r2SCAN run on amorphous In-Ga-Zn oxide (In:Ga:Zn = 1:3:2), O atom (neighbours Ga at 1.84 Å (which has 4 O), Ga at 1.88 Å (4 O), Ga at 1.98 Å (5 O), In at 2.53 Å (6 O); 2.4 Å from the defect) at an O vacancy (charge +2; the missing O was bonded to 1 In, 2 Ga and 1 Zn; nearest metals In at 2.1 Å, Zn at 2.3 Å, Ga at 2.4 Å, Ga at 2.4 Å and In at 2.8 Å) (remark: such values missed their lab check; a learned potential made the glass) finished: ¹⁷O NMR quadrupolar coupling parameter C_Q = 3.84 MHz, quadrupolar asymmetry = 0.30
r2SCAN run on amorphous oxide of In and Ga in the atomic ratio 2:1, O atom (neighbours Ga at 1.92 Å (which has 6 O), In at 2.19 Å (5 O), In at 2.22 Å (6 O), In at 2.27 Å (6 O); 3.49 Å from the defect) at an O vacancy holding one H (charge +1; as H on metal; the missing O was bonded to 2 In and 2 Ga; nearest metals In at 1.9 Å, Ga at 2.0 Å, In at 2.1 Å, Ga at 2.9 Å and Ga at 3.6 Å) (remark: such values missed their lab check; a learned potential made the glass; includes a lasting rearrangement of the glass) finished: ¹⁷O NMR quadrupolar coupling parameter C_Q = -1.34 MHz, quadrupolar asymmetry = 0.80
r2SCAN run on amorphous In-Ga-Zn-O (In:Ga:Zn = 2:3:1), O atom (bonded to 1 In and 3 Ga; 3.83 Å from the defect) at interstitial H (charge -1; as H on metal; nearest metals Ga at 1.5 Å, Ga at 2.5 Å, Ga at 2.7 Å, In at 2.9 Å and In at 3.2 Å) (remark: such values missed their lab check; a learned potential made the glass; usually not the lowest form at this charge) finished: ¹⁷O NMR quadrupolar coupling parameter C_Q = 4.56 MHz, quadrupolar asymmetry = 0.10
r2SCAN run on amorphous In-Ga-Zn-O (In:Ga:Zn = 2:1:2), O atom (bonded to 2 In and 1 Ga; 3.90 Å from the defect) at interstitial H (charge -1; as a hydroxyl; nearest metals Zn at 2.4 Å, In at 2.5 Å, Zn at 2.7 Å, In at 2.9 Å and In at 3.0 Å) (remark: such values missed their lab check; a learned potential made the glass; it may ionize in a larger cell; metals trap two of the electrons, and in HSE06 such forms are almost never as stable as charge +1) finished: ¹⁷O NMR quadrupolar coupling parameter C_Q = 5.29 MHz, quadrupolar asymmetry = 0.10
LAK on r²SCAN geometries run on amorphous oxide of In and Ga in the atomic ratio 1:5, O atom (bonded to 3 Ga; 3.27 Å from the defect) at interstitial H (charge +1; as a hydroxyl; nearest metals Ga at 2.4 Å, Ga at 2.5 Å, Ga at 2.7 Å, Ga at 2.7 Å and In at 3.5 Å) (remark: such values missed their lab check; a learned potential made the glass; includes a lasting rearrangement of the glass) finished: ¹⁷O NMR quadrupolar coupling parameter C_Q = 4.50 MHz
HSE06 on r²SCAN geometries run on amorphous oxide of Ga and Zn in the atomic ratio 1:1, O atom (bonded to 3 Ga and 1 Zn; 3.79 Å from the defect) at interstitial H (charge +1; as a hydroxyl; nearest metals Ga at 2.3 Å, Zn at 2.4 Å, Zn at 2.5 Å, Ga at 2.7 Å and Ga at 2.8 Å) (remark: such values missed their lab check; a learned potential made the glass) finished: ¹⁷O NMR quadrupolar coupling parameter C_Q = 2.93 MHz
LAK on r²SCAN geometries run on amorphous In-Ga oxide (In:Ga = 1:1), O atom (bonded to 2 In and 1 Ga at 1.86 to 2.19 Å), defect-free, quenched sample 5 (remark: such values missed their lab check; a learned potential made the glass; the sign means little, as η is near 1) finished: ¹⁷O NMR quadrupolar coupling parameter C_Q = -3.75 MHz
HSE06 on r²SCAN geometries run on amorphous Ga-Zn oxide (Ga:Zn = 2:1), O atom (bonded to 1 Ga and 3 Zn; to 1 Ga and 2 Zn without the defect; 2.87 Å from the defect) at interstitial H (charge -1; as H on metal; nearest metals Ga at 1.6 Å, Zn at 1.8 Å, Ga at 2.9 Å, Ga at 3.2 Å and Zn at 3.2 Å) (remark: such values missed their lab check; a learned potential made the glass; usually not the lowest form at this charge; the sign means little, as η is near 1) finished: ¹⁷O NMR quadrupolar coupling parameter C_Q = -3.19 MHz
r2SCAN run on low-density a-InGaZnO4 model with ρ = 4.75 g·cm⁻³, O atom (neighbours Zn at 1.89 Å (which has 3 O), Zn at 1.96 Å (4 O), Zn at 2.00 Å (4 O), Zn at 2.04 Å (4 O); 2.74 Å from the defect) at an O vacancy (charge +2; the missing O was bonded to 1 In and 3 Zn; nearest metals Zn at 2.0 Å, Zn at 2.5 Å, In at 2.5 Å, Zn at 2.9 Å and Zn at 3.2 Å) (remark: such values missed their lab check; a learned potential made the glass) finished: ¹⁷O NMR quadrupolar coupling parameter C_Q = 2.31 MHz, quadrupolar asymmetry = 0.48
LAK on r²SCAN geometries run on amorphous In-Ga-Zn-O (In:Ga:Zn = 3:1:1), O atom (bonded to 1 In, 1 Ga and 1 Zn; 3.62 Å from the defect) at interstitial H (charge +1; as a hydroxyl; nearest metals In at 2.5 Å, Ga at 2.6 Å, Zn at 2.6 Å, In at 2.6 Å and In at 2.7 Å) (remark: such values missed their lab check; a learned potential made the glass) finished: ¹⁷O NMR quadrupolar coupling parameter C_Q = 4.21 MHz
r²SCAN with semicore states run on amorphous oxide of In and Zn in the atomic ratio 5:1, O atom (bonded to 4 In at 2.17 to 2.40 Å), defect-free, quenched sample 3 (remark: such values missed their lab check; a learned potential made the glass) finished: ¹⁷O NMR quadrupolar coupling parameter C_Q = 3.29 MHz
LAK on r²SCAN geometries run on amorphous oxide of Ga and Zn in the atomic ratio 1:2, O atom (bonded to 1 Ga and 3 Zn; 3.22 Å from the defect) at an O vacancy (charge +2; the missing O was bonded to 1 Ga and 2 Zn; nearest metals Zn at 2.3 Å, Zn at 2.6 Å, Ga at 2.9 Å, Zn at 3.1 Å and Zn at 3.1 Å) (remark: such values missed their lab check; a learned potential made the glass) finished: ¹⁷O NMR quadrupolar coupling parameter C_Q = -3.19 MHz